Computed values

Formula  Symmetry  Functional  Remark  Result
CaBi2S4  R-3m  r²SCAN+rVV10  -  mass density 5.48 g/cc; energy above the convex hull of competing phases 38 meV per atom; cohesive energy 3.80 eV per atom
CsFe$_{2}$TeSe$_{2}$  Cmcm  r²SCAN+rVV10  -  maximum atomic magnetic moment μ$_{max}$ 3.18 μB; magnetization 0.00 T; min(E$_{non}$-FM) − E$_{FM}$ -432 meV per magnetic atom
MgCd$_{2}$Tl  I4/mmm  r2SCAN  -  mass density 8.15 g/cc; cohesive energy 1.47 eV per atom; total density of states (TDOS) at E$_{F}$ 0.34 per eV per atom
SrZn$_{2}$N$_{2}$  I4$_{1}$/amd  r2SCAN  -  formation energy -0.42 eV per atom
BiRhS  P2$_{1}$3  r2SCAN  -  magnetization M 0.00 μ_B/atom
TlCl  Pnma  r²SCAN+rVV10  -  magnetization M 0.00 μ_B/atom
Ca$_{2}$Fe$_{2}$O$_{7}$  Fd$\bar{3}$m  r²SCAN+U  -  formation energy -1.88 eV per atom
DySI  P21/c  r2SCAN  4f moments left out  magnetization M 0.00 μ_B/atom
Mn$_{2}$CoNi  Fm$\bar{3}$m  r2SCAN  -  incompressibility 183 GPa
Li$_{3}$BiSe$_{3}$  P6$_{3}$  PBE  -  mean atomic volume 28.2 Å³/atom
YZr$_{3}$N$_{5}$  Cm  HSE06  -  computed electronic band gap 2.72 eV
Co$_{2}$SiO$_{4}$  Pnma  r²SCAN+U  -  largest altermagnetic band splitting 0.12 eV; average AM spin splitting 0.011 eV; altermagnetic (AM) stabilisation energy ΔE = min(E$_{non}$-AM) − min(E$_{AM}$) 3.2 meV per magnetic atom